{"formula": "tetragonal Hf2Si", "sg": "I4/mcm", "xc": "r2SCAN+SOC", "density of states within about 0.2 eV of the Fermi level [states/eV per atom]": 0.343}
{"formula": "monoclinic CoAl2Si2", "sg": "C2/m", "case": "(010) surface, 7.3 Å thick layer", "xc": "vdW-DF3-opt1", "density of states within about 0.2 eV of the Fermi level [states/eV per atom]": 0.325}
{"formula": "Au2AgZn", "sg": "R-3m", "case": "(11-20) surface, 8.6 Å film", "xc": "vdW-DF3-opt2", "remark": "doubtful", "density of states within about 0.2 eV of the Fermi level [states/eV per atom]": 0.274}
{"formula": "rhombohedral TiCoAl2", "sg": "R-3m", "case": "(11-20) surface, 8.3 Å thick layer", "xc": "r2SCAN+rVV10", "density of states within about 0.2 eV of the Fermi level [states/eV per atom]": 0.702, "spin polarisation near the Fermi level [%]": -10.10, "largest spin moment on one atom [μB]": 1.584}